- Cl interstitial in amorphous In-Ga-Zn-O (In:Ga:Zn = 2:2:1), mean of the values at the individual sites: DD-PBE0 + transition-state theory with r2SCAN prefactors (remark: a learned potential made the glass; not checked against measurements; a lower hop is often missed; one hop doesn't show how mobile it is) log10 of the lowest-barrier hop's rate per second (charge -1, Cl moves to another place, at 100 °C) -6.7, log10 of the lowest-barrier hop's rate per second (charge -1, Cl moves to another place, at 250 °C) -1.2, log10 of the lowest-barrier hop's rate per second (charge -1, Cl moves to another place, at 400 °C) 1.8